The neutral platinum vacancy (site 3 of 3) in AlLa2Pt4Si3 (space group C222) (supercell size: 30 atoms, reference: pure elements) was studied in hybrid DFT (HSE06) (remark: doubtful: it includes the strain energy of another functional's geometry), where its defect formation energy equals 3.57 eV.
The neutral tellurium vacancy (site 2 of 2) in ordered ZnS0.25Se0.25Te0.5 (space group R3m) (supercell size: 32 atoms, reference: pure elements) was studied in DFT (r2SCAN), where its defect formation energy equals 3.33 eV.
Within DFT (PBEsol), a neutral In vacancy in In2Al3Sb5 (space group I-4m2) (30-atom cell, from the pure elements) is found to have a defect formation energy of 2.45 eV.
A neutral vanadium-on-molybdenum antisite (site 2 of 3) in Mo3Se3Te5V (space group P3m1) (supercell size: 36 atoms, reference: pure elements) was studied in DFT (LDA) (remark: doubtful: it includes the strain energy of another functional's geometry), where its defect formation energy equals -0.23 eV.
A neutral interstitial hydrogen atom in As3BGa4Sb2 (space group R3m) (supercell size: 40 atoms, reference: pure elements) was studied in MACE-MPA-0 (machine-learned potential), where its defect formation energy equals 0.06 eV.
Within DFT (r2SCAN), the neutral aluminum vacancy in AlPd3 (space group I4/mcm) (32-atom supercell, Al-rich conditions) is found to have a defect formation energy of 3.69 eV.
Within PET-OMAD-S (machine-learned potential), the neutral gallium vacancy (site 1 of 3) in Ba2Ga4SnZn3 (space group P-4m2) (supercell size: 30 atoms, reference: pure elements) is found to have a defect formation energy of 1.10 eV.
A neutral scandium-on-nickel antisite in CCo2NiSc (space group P4/mmm) (supercell size: 30 atoms, reference: pure elements) was studied in SOGGA (remark: doubtful: it includes the strain energy of another functional's geometry), where its defect formation energy equals 0.34 eV.
Within r2SCAN-L, the neutral niobium vacancy (site 2 of 3) in C5Nb3VW (space group R3m) (supercell size: 40 atoms, reference: pure elements) (remark: doubtful: it includes the strain energy of another functional's geometry) is found to have a defect formation energy of 3.75 eV.
The neutral zinc vacancy (5-fold site) in AlCa2Cu4Zn3 (space group P-4m2) (supercell size: 30 atoms, reference: pure elements) was studied in DFT (PBEsol) (remark: doubtful), where its defect formation energy equals 1.03 eV.
A neutral Pt vacancy (next to 1 S and 5 Te) in a sheet of Pt2STe3 (36-atom cell, from the pure elements) was studied in hybrid DFT (HSE06) (remark: doubtful: the cell, or its vacuum, may be too small for this result), where its defect formation energy equals 2.90 eV.
A neutral Lu-on-La antisite in LaLuAl2O6 (space group Imm2) (40-atom cell, from the pure elements) was studied in DFT (r2SCAN), where its defect formation energy equals 0.37 eV.
Within hybrid DFT (HSE06), the neutral oxygen vacancy (site 2 of 4) in As2LiO7Sc (space group C2) (supercell size: 33 atoms, reference: pure elements) is found to have a defect formation energy of 2.31 eV.
A neutral Zn-on-In antisite (site 1 of 3) in MgLa2Zn3In4 (space group P-4m2) (30-atom cell, from the pure elements) was studied in PET-OMat-S (machine-learned potential), where its defect formation energy equals 0.16 eV.
A neutral hafnium-on-rhodium antisite in HfPRh (space group P31m) (supercell size: 27 atoms, reference: pure elements) was studied in WC (remark: doubtful: it includes the strain energy of another functional's geometry), where its defect formation energy equals 1.27 eV.
Within hybrid DFT (HSE06), a neutral interstitial boron atom in PtRh2Zr5 (space group Fmmm) (supercell size: 32 atoms, reference: pure elements) (remark: doubtful: it includes the strain energy of another functional's geometry) is found to have a defect formation energy of -0.24 eV.